First-principles data

Calculations on tetragonal SrAg2Ge2 in I4/mmm (single-crystalline, (001) top surface, I ∥ [100], specularity parameter p = 0 at all surfaces) with r2SCAN + a Boltzmann size-effect model (remark: not checked against measurements; its bulk resistivity comes from a calculation that missed its lab check) yield a resistivity of a 5 nm wide square wire at 295 K of 54.5 micro-ohm cm, a resistivity of a 10 nm wide square wire at 295 K of 34.7 micro-ohm cm and a resistivity of a 20 nm wide square wire at 295 K of 24.7 micro-ohm cm.

With RPBE + a Boltzmann size-effect model, we obtain for Ca2MgPd2 in Immm (averaged over orientations, single crystal with fully diffuse surfaces) (remark: not checked against measurements; its bulk resistivity comes from a calculation that missed its lab check) a resistivity of a 5 nm wide square wire at 295 K of 37.3 micro-ohm cm, a resistivity of a 10 nm wide square wire at 295 K of 22.1 micro-ohm cm, a resistivity of a 20 nm wide square wire at 295 K of 14.3 micro-ohm cm and a resistivity of a 50 nm wide square wire at 295 K of 9.58 micro-ohm cm.

With r2SCAN + a Boltzmann size-effect model, we obtain for AlB2-type TaB2 in P6/mmm ((11-20) top surface, current along [0001], single crystal with fully diffuse surfaces) (remark: not checked against measurements; its bulk resistivity comes from a calculation that missed its lab check) a resistivity of a 5 nm wide square wire at 295 K of 22.6 micro-ohm cm, a resistivity of a 10 nm wide square wire at 295 K of 16.6 micro-ohm cm and a resistivity of a 20 nm wide square wire at 295 K of 13.7 micro-ohm cm.

Calculations on orthorhombic Al6Re in Cmcm (Fuchs–Sondheimer p = 0, no grain-boundary scattering, averaged over orientations) with RPBE + a Boltzmann size-effect model (remark: not checked against measurements; its bulk resistivity comes from a calculation that missed its lab check) yield a resistivity of a 5 nm wide square wire at 295 K of 137 micro-ohm cm, a resistivity of a 10 nm wide square wire at 295 K of 98.8 micro-ohm cm, a resistivity of a 20 nm wide square wire at 295 K of 79.7 micro-ohm cm and a resistivity of a 50 nm wide square wire at 295 K of 68.8 micro-ohm cm.

With r2SCAN + a Boltzmann size-effect model, we obtain for D023 zirconium trialuminide in I4/mmm (top surface (111), transport within that plane at right angles to [1-10], monocrystalline, completely diffuse boundary scattering, D0_23 ordering) (remark: not checked against measurements; its bulk resistivity comes from a calculation that missed its lab check) a resistivity of a 5 nm wide square wire at 295 K of 92.4 micro-ohm cm, a resistivity of a 10 nm wide square wire at 295 K of 54.1 micro-ohm cm and a resistivity of a 20 nm wide square wire at 295 K of 34.6 micro-ohm cm.

Calculations on ZrNiAl-type HfRuP ((10-10)-oriented single crystal, current in the (10-10) plane at 90° to [0001], completely diffuse boundary scattering at the surfaces) with PBEsol + a Boltzmann size-effect model (remark: not checked against measurements; its bulk resistivity comes from a calculation that missed its lab check; the lattice has imaginary phonons at 295 K in one or more functionals; the mean free path is too short for Boltzmann transport to be reliable) yield a resistivity of a 5 nm wide square wire at 295 K of 503 micro-ohm cm, a resistivity of a 10 nm wide square wire at 295 K of 462 micro-ohm cm and a resistivity of a 20 nm wide square wire at 295 K of 442 micro-ohm cm.

With RPBE + a Boltzmann size-effect model, we obtain for β-ZrSi in Cmcm (averaged over orientations, single crystal with fully diffuse surfaces) (remark: not checked against measurements; its bulk resistivity comes from a calculation that missed its lab check) a resistivity of a 5 nm wide square wire at 295 K of 62.4 micro-ohm cm, a resistivity of a 10 nm wide square wire at 295 K of 38.1 micro-ohm cm, a resistivity of a 20 nm wide square wire at 295 K of 25.7 micro-ohm cm and a resistivity of a 50 nm wide square wire at 295 K of 18.2 micro-ohm cm.

Calculations on cubic Li2PdIn in F-43m (Fuchs–Sondheimer p = 0, no grain-boundary scattering, averaged over orientations) with RPBE + a Boltzmann size-effect model (remark: not checked against measurements; its bulk resistivity comes from a calculation that missed its lab check) yield a resistivity of a 5 nm wide square wire at 295 K of 27.9 micro-ohm cm, a resistivity of a 10 nm wide square wire at 295 K of 18.6 micro-ohm cm, a resistivity of a 20 nm wide square wire at 295 K of 13.9 micro-ohm cm and a resistivity of a 50 nm wide square wire at 295 K of 11.2 micro-ohm cm.